Simulation summary

Zr$_{3}$RhCo$_{2}$Ga$_{3}$ intermetallic (P-62m)
functional: DFT-PBEsol
formation energy per atom: -0.69 eV per atom

CsCuSe4 (P212121), neutral Ar interstitial, 48-atom cell
functional: HSEsol
calculated widest DOS gap near the Fermi level E$_{F}$: 1.914 eV
calculated gap between the highest occupied and lowest unoccupied levels: 1.914 eV

CaPdZn11 (P-1), Cu substituting for Zn (next to 1 Ca, 1 Pd and 12 Zn), 1 in 22
functional: WC
DOS near E$_{F}$ (about ±0.4 eV): 0.331 states/eV per atom

MoSSe, 2D form
functional: HISS
remark: doubtful
E$_{vac}$ − E$_{VBM}$: 6.73 eV

Ti$_{2}$MoAl$_{5}$ intermetallic (P4/mmm), neutral Mo-site vacancy, 32-atom host supercell, chemical potentials taken from the elemental phases
functional: r2SCAN+SOC
energy of formation: 0.83 eV

Ta2W4Mo (Cm), neutral Ta-on-W antisite (site 1 of 4), 28-atom cell
functional: DFT (r2SCAN)
DOS near E$_{F}$ (about ±0.4 eV): 0.453 states/eV per atom

Nb3Mo2CrC5N (Cm)
functional: PET-OMat-S (machine-learned potential)
remark: not the ground state
formation energy per atom: -0.14 eV per atom

C$_{4}$NZr$_{5}$ (C2/m), neutral C-site vacancy (site 1 of 2), 30-atom host supercell, chemical potentials taken from the elemental phases
functional: PET-MAD-S 1.6 (machine-learned potential)
energy of formation: 1.57 eV

GeIrSi$_{2}$Sr (Fmm2)
functional: DFT (r2SCAN)
DOS near E$_{F}$ (about ±0.4 eV): 0.357 states/eV per atom
formation energy referenced to the I4mm phases of SrIrGe$_{3}$ and SrIrSi$_{3}$: -10.02 meV/atom

Cu$_{5}$NiAl$_{6}$ intermetallic (P2/m)
functional: vdW-DF-C09
remark: doubtful
DOS near E$_{F}$ (about ±0.4 eV): 0.236 states/eV per atom

rutile-type ZrO2 (P42/mnm), neutral O vacancy, 24-atom cell, O-rich
functional: MACE-MPA-0 (machine-learned potential)
energy of formation: 6.02 eV

BaSr$_{3}$Zn$_{2}$ intermetallic (C2/m)
functional: r2SCAN+D3(BJ)-ATM
DOS near E$_{F}$ (about ±0.4 eV): 1.131 states/eV per atom

lanthanum iridium tin germanide (LaIr$_{2}$SnGe) (Cmme), substitutional Co on the Ir site (5-fold site), 1/12 substitution
functional: DFT-PBEsol
DOS near E$_{F}$ (about ±0.4 eV): 0.609 states/eV per atom

Al$_{3}$Ba$_{2}$Ga$_{12}$InSr$_{2}$ (I4mm)
functional: DFT (r2SCAN)
volume: 22.4 Å³ per atom

Mg$_{5}$Sc$_{4}$ intermetallic (I4/mmm), substitutional In on the Mg site (next to 8 Mg and 4 Sc), In doping level: 5%
functional: OFR2
DOS near E$_{F}$ (about ±0.4 eV): 0.962 states/eV per atom

As$_{6}$Ga$_{7}$Sb (Cm), substitutional Si on the As site (site 1 of 3), 1/12 substitution
functional: hybrid DFT (HSE06)
calculated widest DOS gap near the Fermi level E$_{F}$: 0.840 eV
calculated gap between the highest occupied and lowest unoccupied levels: 0.000 eV

Cd$_{4}$Se$_{3}$Te (Pm), substitutional As on the Se site (site 3 of 3), 1/12 substitution
functional: hybrid DFT (HSE06)
calculated widest DOS gap near the Fermi level E$_{F}$: 1.084 eV
calculated gap between the highest occupied and lowest unoccupied levels: 0.000 eV

ZrAgAl intermetallic (Cmcm), (001) surface plane, slab thickness = 10.8 Å
functional: hybrid DFT (HSE06)
remark: doubtful: it includes the strain energy of another functional's geometry
surface energy: 1.48 J m⁻²

BIrNSr (100) surface (P4/nmm), slab thickness = 16.9 Å
functional: HSE12
DOS near E$_{F}$ (about ±0.2 eV): 0.201 states/eV per atom

CMoS (Cmc2$_{1}$), substitutional Cl on the S site, 1/12 substitution
functional: PET-OMAD-S (machine-learned potential)
ΔE$_{sub}$: 2.26 eV

Al$_{3}$InP$_{2}$Sb$_{2}$ (R3m), substitutional Sn on the Sb site (next to 4 Al), 1/8 substitution
functional: HSE12s
remark: doubtful
calculated widest DOS gap near the Fermi level E$_{F}$: 0.628 eV
total spin magnetic moment of the cell: 0.000 μB
highest spin moment of any atom: 0.000 μB

calcium silver zinc germanide (Ca$_{2}$AgZn$_{4}$Ge$_{3}$) (P-4m2), neutral Zn antisite on the Ca site, 30-atom supercell
functional: r2SCAN+D3(BJ)-ATM
DOS near E$_{F}$ (about ±0.4 eV): 0.235 states/eV per atom

AsCdGeP (I2$_{1}$2$_{1}$2$_{1}$)
functional: hybrid DFT (HSE06)
volume: 23.9 Å³ per atom

Ni$_{2}$AgCu$_{5}$ intermetallic (Pmm2), (110) surface plane, slab thickness = 10.4 Å
functional: hybrid DFT (HSE06)
work function: 4.62 eV